Simulation summary

Q: What does scalar-relativistic LDA give for an isolated system of one neutral oxygen atom and one neutral zirconium atom (lowest electronic state found, relative to the separated-atom limit) (remark: not checked against measurements)?
A: The interaction potential at an internuclear distance of 1 Å is 33.69 eV, the interaction potential at an internuclear distance of 1.1 Å is 15.65 eV, the interaction potential at an internuclear distance of 1.2 Å is 4.798 eV, the interaction potential at an internuclear distance of 1.3 Å is -1.949 eV, the interaction potential at an internuclear distance of 1.4 Å is -6.090 eV and the interaction potential at an internuclear distance of 1.5 Å is -8.485 eV.

Task: estimate the scalar-relativistic r²SCAN result for an isolated pair of neutral B and Mg atoms (lowest electronic state found, relative to the separate atoms) (remark: not checked against measurements).
Answer: interaction potential at an internuclear distance of 0.07 Å 7903.3 eV, interaction potential at an internuclear distance of 0.1 Å 4722.7 eV, interaction potential at an internuclear distance of 0.125 Å 3321.1 eV, interaction potential at an internuclear distance of 0.15 Å 2444.9 eV, interaction potential at an internuclear distance of 0.2 Å 1467.9 eV and interaction potential at an internuclear distance of 0.25 Å 980.2 eV

Q: What does scalar-relativistic ωB97M-V give for an isolated system of one neutral krypton atom and one neutral xenon atom (lowest electronic state found, relative to the separated-atom limit) (remark: the same calculation in r2SCAN missed its lab check on noble gases' repulsion below 80 eV)?
A: The interaction potential at an internuclear distance of 0.7 Å is 983.9 eV, the interaction potential at an internuclear distance of 0.8 Å is 603.2 eV, the interaction potential at an internuclear distance of 0.9 Å is 386.2 eV, the interaction potential at an internuclear distance of 1 Å is 259.5 eV, the interaction potential at an internuclear distance of 1.1 Å is 180.7 eV and the interaction potential at an internuclear distance of 1.2 Å is 128.7 eV.

Q: What does scalar-relativistic ωB97M-V give for an isolated system of one neutral cadmium atom and one neutral hafnium atom (lowest electronic state found, relative to the separated-atom limit) (remark: not checked against measurements; lacks spin-orbit coupling, which matters here)?
A: The interaction potential at an internuclear distance of 1.1 Å is 161.7 eV, the interaction potential at an internuclear distance of 1.2 Å is 105.7 eV, the interaction potential at an internuclear distance of 1.3 Å is 70.11 eV, the interaction potential at an internuclear distance of 1.4 Å is 47.01 eV, the interaction potential at an internuclear distance of 1.5 Å is 31.93 eV and the interaction potential at an internuclear distance of 1.6 Å is 21.96 eV.

Q: What does scalar-relativistic LDA give for an isolated system of one neutral calcium atom and one neutral nickel atom (lowest electronic state found, relative to the separated-atom limit) (remark: not checked against measurements)?
A: The interaction potential at an internuclear distance of 1.1 Å is 34.24 eV, the interaction potential at an internuclear distance of 1.2 Å is 18.90 eV, the interaction potential at an internuclear distance of 1.3 Å is 9.426 eV, the interaction potential at an internuclear distance of 1.4 Å is 3.739 eV, the interaction potential at an internuclear distance of 1.5 Å is 0.424 eV and the interaction potential at an internuclear distance of 1.6 Å is -1.457 eV.

Task: estimate the scalar-relativistic LDA result for an isolated system of one neutral strontium atom and one neutral xenon atom (lowest electronic state found, relative to the separated-atom limit) (remark: not checked against measurements).
Answer: interaction potential at an internuclear distance of 3.75 Å -0.009 eV, interaction potential at an internuclear distance of 4 Å -0.040 eV and interaction potential at an internuclear distance of 4.4 Å -0.055 eV

Q: What does scalar-relativistic MP2 give for an isolated pair of neutral Zn and Tc atoms (lowest electronic state found, relative to the separate atoms) (remark: not checked against measurements)?
A: The interaction potential at an internuclear distance of 0.3 Å is 8206.6 eV, the interaction potential at an internuclear distance of 0.35 Å is 5522.8 eV, the interaction potential at an internuclear distance of 0.4 Å is 3821.7 eV, the interaction potential at an internuclear distance of 0.45 Å is 2734.6 eV, the interaction potential at an internuclear distance of 0.5 Å is 2015.0 eV and the interaction potential at an internuclear distance of 0.6 Å is 1063.9 eV.

Task: estimate the scalar-relativistic PBE0 result for an isolated pair of neutral Ne and Cr atoms (lowest electronic state found, relative to the separate atoms) (remark: not checked against measurements).
Answer: interaction potential at an internuclear distance of 0.4 Å 1013.1 eV, interaction potential at an internuclear distance of 0.45 Å 712.6 eV, interaction potential at an internuclear distance of 0.5 Å 509.7 eV, interaction potential at an internuclear distance of 0.6 Å 277.5 eV, interaction potential at an internuclear distance of 0.7 Å 164.9 eV and interaction potential at an internuclear distance of 0.8 Å 105.9 eV